| Formula | Space group | Case | Method | Remark | Result |
|---|---|---|---|---|---|
| t-O2Zr | - | Ag incorporated on the Zr sublattice, chemical potentials referenced to the elemental phases | DFT-HSE06 | a hybrid suits this metal reservoir poorly; not checked against measurements | formation energy with Fermi level at valence band top (charge +1) 11.69 eV |
| O3/4H-SiC(11-20) (bare) | - | coverage 0.93 × 10¹⁴ cm⁻², molecular state | HSE06-D3//r2SCAN+rVV10 | the same calculation in r2SCAN+rVV10 missed its lab check; at best metastable, as a reacted form is lower in r2SCAN+rVV10 | adsorption energy (negative if bound) -4.45 eV |
| magnesium oxide MgO | - | Tc incorporated on the Mg sublattice, charge +3, spin 1, about D4h symmetry, nucleus: O with 6 Mg at 2.04 to 2.14 Å, 4.67 Å from the atom with the most spin, mean of 8 alike | DD-PBE0 on HSE06 geometries | - | isotropic ¹⁷O hyperfine coupling a -0.18 MHz; axial ¹⁷O hyperfine coupling b (A∥ = a + 2b) -0.18 MHz; quadrupole coupling eQVzz/h of ¹⁷O -0.29 MHz; net spin on the atom (in its Voronoi cell) 0.001 electrons |
| rutile GeO2 | P42/mnm | Sn migration by the interstitial mechanism, path: the lowest for long-range travel along one line, charge +4 | DFT-HSE06 | not checked against measurements | migration barrier 2.43 eV; migration volume (positive if pressure raises the barrier) 1.2 Å³; slope of the migration barrier with tensile biaxial strain in the (001) plane -148 meV/%; slope of the migration barrier with tensile strain under uniaxial stress along [100] (minimum over orientations) -172 meV/%; slope of the migration barrier with tensile strain under uniaxial stress along [100] (maximum over orientations) 91 meV/% |
| α-Al2O3 | R-3c, no. 167 | Ga–Zn complex (Ga(Al)–Zn(Al)), charge 0, spin 1/2, about C1 symmetry, nucleus: Al with 6 O at 1.85 to 1.96 Å, 1.92 Å from the atom with the most spin | r2SCAN on HSE06 geometries | HSE06, which gave the structure, may spread the hole too far; the isotropic part lacks core polarization | isotropic ²⁷Al hyperfine coupling a -12.0 MHz; axial ²⁷Al hyperfine coupling b (A∥ = a + 2b) 0.52 MHz |
| γ-InSe | - | Mn at an interstitial site | DFT-HSE06 | a lower state may be missing; less sure for a partly filled d or f shell; this method missed its lab check | transition level above valence band (+2/0) 1.09 eV; transition level below conduction band (+2/0) 0.06 eV |
| CO adsorbed on Si-terminated tetragonal MoSi2(112) precovered with 9.7 CO per nm² | - | slab cell with a surface area of 1.24 nm² | optB88-vdW//rev-vdW-DF2 | the same calculation in rev-vdW-DF2 missed its lab check on clean surfaces; the surface itself rearranges; the layer rearranges into a lower form than its reference; the layer has a lower arrangement that the search missed; may include a further rebuilding of the surface | adsorption energy (negative if bound) 0.44 eV; change in adsorption energy from the clean surface (positive if weaker) 1.17 eV |
| SiH2Cl2(ads) on clean Nb(110) | - | coverage 0.81 × 10¹⁴ cm⁻², molecular state | rev-vdW-DF2 | at best metastable, as a reacted form is lower in r2SCAN+rVV10 | shortest bond from adsorbate Si to surface Nb 2.53 Å |
| the first transition state in the aqueous cleavage of the Si-O bond of Si(OH)2F-OSi(OH)3 (a cluster model of SiO2) by HF2⁻ | - | 2 further explicit waters, etchant at 1 mol/L, associative path; at this point: Si-F forms | ωB97M-V/SMD//B3LYP-D4 | - | Si-O Wiberg bond order (bond to the leaving group) 0.70; intrinsic atomic orbital charge on the central Si 1.97 e; intrinsic atomic orbital charge on the leaving O -1.03 e; Si-F Wiberg bond order (forming bond) 0.19 |
| iridium silicide IrSi | Pnma, no. 62 | neutral Ir monovacancy | RPBE on r2SCAN geometries | not checked against measurements | formation energy (against bulk Ir) 1.65 eV |
| the reaction IrCp(CO)2* + O* → Ir(cyclo[CCHCHCHCH])(CO)2* + OH* on Ir(211) precovered with 7.7 O per nm² | - | 1.82 nm² cell | rev-vdW-DF2 | this method missed its lab check on clean surfaces' barriers; the clean surface's cell may differ in width | energy of the transition state less that on the clean surface, both relative to the gas 3.07 eV |
| (101) face of α-cristobalite (SiO2) bearing 4.9 single silanols (≡Si–OH) per square nanometre | - | reaction O-SiH(NMe2)2* + OH → O-SiH(NMe2)(OH)* + NMe2 (ligand's substitution by a radical; following O-H* + SiH(NMe2)3 → O-SiH(NMe2)2* + HNMe2; the grafted Si is bonded to one O of the surface), A_cell = 1.63 nm² | RPBE//r2SCAN+rVV10 | not checked against measurements; a higher saddle may lie on the way | transition-state energy (relative to the separated reactants) -1.28 eV; reverse barrier (from the adsorbed products) 0.74 eV; overall barrier (largest rise from any state to a later one, desorption included) 0.24 eV |